First-principles data

| Compound | Space group | Case | Method | Remark | Result |
|---|---|---|---|---|---|
| WMoS2Te2 | Pm, monoclinic | free-standing 2D crystal, thickness of 3 layers | r2SCAN+rVV10 | doubtful | IP 5.11 eV |
| Hg3ZrSe2Cl6 | P21/c | Ga substituting for Hg (site 1 of 2), 16.7% Ga | LDA | doubtful: the moment doesn't fit the electron count, so bands are partly filled on this k-mesh | total spin moment ms of the cell 0.654 μB; largest on-site spin moment 0.132 μB |
| MgHgSi2P4 | I-4, tetragonal | - | HSE | doubtful | hole effective mass (harmonic mean over directions) 0.380 m_e |
| wurtzite MgS (11-20) | - | 14.1 Å slab | HSEsol | - | EA 2.77 eV |
| Rh5Si3 (010) | Pbam, orthorhombic | 10.1 Å slab | OFR2 | doubtful: it includes the strain energy of another functional's geometry | surface energy per unit area 2.11 J m⁻² |
| ScTiIrNi | F-43m | neutral Sc-on-Ir antisite, 32-atom cell | r2SCAN+rVV10 | - | mean density of states in a window of roughly ±0.4 eV centred on EF 0.896 states/eV per atom |
| SrPdSi | P213, cubic | point defect Pt_{Pd}, on 1 of 16 sublattice sites | SCAN+rVV10 | - | mean density of states in a window of roughly ±0.4 eV centred on EF 0.282 states/eV per atom |
| MgGa2S2Te2 | P1 | - | r²SCAN | - | Debye characteristic temperature from elastic data 236.1 K |